| crystal | case | method | result |
|---|---|---|---|
| first intermediate in the aqueous cleavage of the Si-N bond of SiH(NH2)2-NHSiH3 (a cluster model of hydrogen-rich nitride or polysilazane) by F⁻ | 3 further explicit waters, etchant at 1 mol/L, associative path; at this point: adduct | B3LYP-D4/C-PCM | Si–N(leaving group) distance 1.758 angstrom; new Si–F bond length 1.805 angstrom; bond angle between the newly attached and departing groups 89 ° |
| the fifth intermediate in the aqueous cleavage of the Si-N bond of Si(NH2)2F-NHSiH3 (a cluster model of silicon nitride) by water (helped by H2PO4⁻) | 3 further explicit waters, etchant at 1 mol/L, associative path; at this point: adduct | B3LYP-D4/C-PCM | Si–N(leaving group) distance 1.774 angstrom |
| first intermediate in the aqueous cleavage of the Si-N bond of Si(OSiH3)3-NHSiH3 (a cluster model of silicon oxynitride) by water (helped by H3PO4) | 3 further explicit waters, etchant at 1 mol/L, associative path; at this point: adduct | B3LYP-D4/C-PCM | Si–N(leaving group) distance 1.958 angstrom |
| sixth transition state in the aqueous cleavage of the Si-N bond of SiF3-NHSiH3 (a cluster model of silicon nitride) by NH2OH (by its O) | 3 further explicit waters, etchant at 1 mol/L, associative path; at this point: Si-N breaks | B3LYP-D4/C-PCM | Si–N(leaving group) distance 3.357 angstrom; magnitude of the imaginary vibrational frequency 46 1/cm |
| the second transition state in the aqueous cleavage of the Si-N bond of Si(OH)2F-NHSiH3 (a cluster model of silicon nitride) by F⁻ | 3 further explicit waters, etchant at 1 mol/L, associative path; at this point: H transfer | B3LYP-D4/C-PCM | Si–N(leaving group) distance 1.905 angstrom; magnitude of the imaginary vibrational frequency 977 1/cm |
| first intermediate formed when water, aided by H3PO4, cleaves the Si-N bond of the silicon nitride model cluster Si(NH2)3-NHSiH3 in aqueous solution | 3 further explicit waters, etchant at 1 mol/L, associative path; at this point: adduct | B3LYP-D4/C-PCM | Si–N(leaving group) distance 1.770 angstrom; new Si–O bond length 1.883 angstrom; bond angle between the newly attached and departing groups 89 ° |
| first intermediate in the aqueous cleavage of the Si-N bond of SiF3-N(SiH3)2 (a cluster model of silicon nitride) by HF with acetic acid | 3 further explicit waters, etchant at 1 mol/L, its parts already together, associative path; at this point: adduct | B3LYP-D4/C-PCM | Si–N(leaving group) distance 1.729 angstrom |
| second intermediate formed during Si–N scission of the Si3N4 model cluster Si(OH)3-NH2 by OH⁻ in water | 1 further explicit water, etchant at 1 mol/L, associative path; at this point: adduct | B3LYP-D4/C-PCM | Si–N(leaving group) distance 2.024 angstrom |